HSE06 on r2SCAN geometries gives an In atom (with a share of the trapped electrons; neighbours O at 2.20, 2.24, 2.25 and 2.26 Å; nearest metal In at 2.98 Å; 2.81 Å from the defect) at interstitial H (charge -1; as a hydroxyl; nearest metals Zn at 2.5 Å, Zn at 2.7 Å, In at 2.8 Å, In at 2.8 Å and In at 2.9 Å) in amorphous oxide of In and Zn in the atomic ratio 5:1 (remark: such values missed their lab check, which had only other elements; a learned potential made the glass; it may ionize in a larger cell; metals trap two of the electrons, and in HSE06 such forms are almost never as stable as charge +1) a C_Q (e²qQ/h) of ¹¹⁵In of 127 MHz and a η (EFG) of 0.80.

r2SCAN with semicore states gives an In atom (bonded to 4 O at 2.00 to 2.17 Å) in amorphous oxide of In and Ga in the atomic ratio 3:1 (pristine, quenched model 5) (remark: such values missed their lab check, which had only other elements; a learned potential made the glass) a C_Q (e²qQ/h) of ¹¹⁵In of -334 MHz.

r2SCAN meta-GGA predicts that an In atom (neighbours O at 2.13, 2.16, 2.16, 2.24, 2.27 and 2.28 Å; nearest metal Ga at 2.94 Å; 1.95 Å from the defect) at an O vacancy (charge +2; the missing O was bonded to 2 In, 1 Ga and 1 Zn; nearest metals In at 1.9 Å, Ga at 2.0 Å, In at 2.6 Å, In at 2.9 Å and Zn at 3.2 Å) in In-Ga-Zn oxide (amorphous, 3:1:2 metal atomic ratio) (remark: such values missed their lab check, which had only other elements; a learned potential made the glass; includes a lasting rearrangement of the glass) has a C_Q (e²qQ/h) of ¹¹⁵In of 238 MHz and a η (EFG) of 0.57.

r2SCAN meta-GGA gives an In atom (neighbours O at 2.05, 2.11, 2.12, 2.20 and 2.33 Å; nearest metal Zn at 3.03 Å; 2.74 Å from the defect) at interstitial H (charge +1; as a hydroxyl; nearest metals In at 2.6 Å, In at 2.6 Å, In at 2.7 Å, Zn at 2.8 Å and Zn at 2.9 Å) in amorphous In-Zn oxide (In:Zn = 2:1) (remark: such values missed their lab check, which had only other elements; a learned potential made the glass) a C_Q (e²qQ/h) of ¹¹⁵In of 284 MHz and a η (EFG) of 0.71.

LAK on r2SCAN geometries gives an In atom (bonded to 6 O; 3.88 Å from the defect) at interstitial H (charge -1; as H on metal; nearest metals Ga at 1.5 Å, In at 2.0 Å, In at 2.8 Å, Ga at 3.1 Å and In at 3.5 Å) in amorphous oxide of In and Ga in the atomic ratio 1:1 (remark: such values missed their lab check, which had only other elements; a learned potential made the glass; usually not the lowest form at this charge) a C_Q (e²qQ/h) of ¹¹⁵In of 304 MHz.

LAK on r2SCAN geometries predicts that an In atom (bonded to 6 O at 2.12 to 2.23 Å) in In-Ga-Zn oxide (amorphous, 1:2:1 metal atomic ratio) (pristine, quenched model 5) (remark: such values missed their lab check, which had only other elements; a learned potential made the glass) has a C_Q (e²qQ/h) of ¹¹⁵In of 175 MHz.

HSE06 on r2SCAN geometries gives an In atom (bonded to 5 O; 3.67 Å from the defect) at an O vacancy with one H 2.8 Å away (charge -1; as H on metal; the missing O was bonded to 3 In; the metals nearest to the vacant site are In at 1.6 Å, In at 1.8 Å, In at 2.3 Å, In at 3.2 Å and Ga at 3.6 Å) in In-Ga-Zn oxide (amorphous, 3:1:1 metal atomic ratio) (remark: such values missed their lab check, which had only other elements; a learned potential made the glass; it may ionize in a larger cell; metals trap two of the electrons, and in HSE06 such forms are almost never as stable as charge +1) a C_Q (e²qQ/h) of ¹¹⁵In of 313 MHz.

r2SCAN with semicore states predicts that an In atom (bonded to 6 O at 2.09 to 2.30 Å) in amorphous oxide of In and Zn in the atomic ratio 1:2 (pristine, quenched model 4) (remark: such values missed their lab check, which had only other elements; a learned potential made the glass) has a C_Q (e²qQ/h) of ¹¹⁵In of -164 MHz.